Simulation summary

DFT-PBEsol predicts that the (110) surface of Ni2CuZn (Fm-3m) (4.0 Å slab) (remark: doubtful) has a density of states within about 0.2 eV of the Fermi level of 0.892 states/eV per atom.

optB86b-vdW gives the (11-20) surface of TaAl (P-6m2) (8.8 Å slab) a density of states within about 0.2 eV of the Fermi level of 0.756 states/eV per atom.